First-principles data

[DFT (PBE)] potassium lithium sulfide K5LiS3 [#189]: CBM effective mass = 0.35 mₑ
[RPBE+D3+SOC] AgAlO2 [R3m]: CBM effective mass = 0.32 mₑ
[DFT (PBEsol)] O9 Te1 W2 [#65] (remark: doubtful): CBM effective mass = 0.25 mₑ
[DFT (PBEsol)] NaLiTaNbO6 [R3], -0.75% biaxial strain in the (0001) plane: CBM effective mass = 1.06 mₑ
[DFT (PBE)] yttrium scandium aluminum nitride Y2ScAlN4 [#166]: CBM effective mass = 0.26 mₑ
[DFT (PBEsol)] Mg2TiSiO6 [R3]: CBM effective mass = 2.10 mₑ
[DFT (PBEsol)] La1 Li1 O9 Sr1 Zr3 [#156]: CBM effective mass = 1.06 mₑ
[GFN1-xTB (tight binding)] Mo2 S7 Se1 W2 [#8], -1.2% biaxial strain in the (100) plane (remark: doubtful): CBM effective mass = 1.07 mₑ
[DFT (PBE)] LiBiHf2O6 [C2/m], -1.6% biaxial strain in the (001) plane: CBM effective mass = 1.54 mₑ
[GLLB-SC] BaGe6N8 [Imm2]: CBM effective mass = 0.57 mₑ
[DFT (PBE)] potassium silver indium selenide KAgIn2Se4 [#82]: CBM effective mass = 0.12 mₑ
[DFT-LDA] Ga2SeS [P-6m2], -3.6% biaxial strain in the (0001) plane, other dimensions held: CBM effective mass = 0.40 mₑ
[DFT (PBE)] Sn3SiO8 [P3m1]: CBM effective mass = 0.35 mₑ
[DFT (PBEsol)] Bi1 Ca1 Sc1 Se2 Te2 [#10], on the lattice of CaYScTe2Se2 (remark: doubtful): CBM effective mass = 0.41 mₑ
[DFT (PBE)] ordered W0.75Mo0.25Se2 [#44], -0.75% biaxial strain in the (010) plane (remark: doubtful): CBM effective mass = 0.46 mₑ
[DFT (PBEsol)] α-Si3N4 [P31c], +3% biaxial strain in the (11-20) plane: CBM effective mass = 0.46 mₑ [measured: Si3N4 (amorphous): electron mass 0.5 m_e (film, approximate value)]